Task: estimate the DFT-PBEsol result for a substitutional Hg impurity at the Ga site (site 4 of 4) in Bi4CdGa4S (Cm, No. 8) (on 1 of 12 sublattice sites).
Answer: lattice constant a 7.651 Å, lattice constant b 4.425 Å, lattice constant c 18.25 Å, mean distance from the doped site to its 4 nearest neighbours 2.815 Å and change in volume per atom 0.718 %